Computed values

Q: What does ωB97X-D3(BJ) give for the transition state of the gas-phase oxygen transfer Mo(CH2CHCHCH2)2 + N2O → MoO(CH2CHCHCH2)2 + N2 (singlet PES)?
A: The d(N–O) of the breaking bond is 1.29 angstrom, the N-O Mayer bond order (breaking bond) is 1.07, the incipient Mo–O bond distance is 2.40 angstrom and the Mo–O Mayer bond order (forming bond) is 0.51.